Computed values

* Li-Sc compound LiSc₃ [Pm3̄m]: PBE (remark: doubtful: the cell and its end members may not have kept one structure) energy of mixing from Sc and Li in the Fm-3m structure 192.6 meV/atom